Simulation summary

Q: What does HSE06 give for BaSnS<sub>2</sub> [#14]?
A: The theoretical minimum vertical gap between the valence and conduction bands is 2.44 eV.
Measurements on it find a band gap of 2.4 eV (monoclinic).

Task: estimate the r²SCAN result for Pr<sub>3</sub>Ni<sub>2</sub>B<sub>2</sub>N<sub>3</sub> [#139].
Answer: ρ 7.33 g/cm3, signed distance to the hull of all other phases (positive above) -4 meV atom⁻¹ and DOS at E<sub>F</sub> 0.41 per eV per atom

Task: estimate the r2SCAN+rVV10 result for ZnIn2TeS3 [P2/m].
Answer: largest eigenvalue of κ<sub>lat</sub> (r2SCAN, phonon BTE, T = 300 K) 6.16 W/(m·K)

Task: estimate the r2SCAN+rVV10 result for ordered Mg<sub>0.75</sub>Hg<sub>0.25</sub>Te [#215].
Answer: ρ 4.83 g/cm3, signed distance to the hull of all other phases (positive above) 10 meV atom⁻¹ and E<sub>coh</sub> per atom 2.81 eV atom⁻¹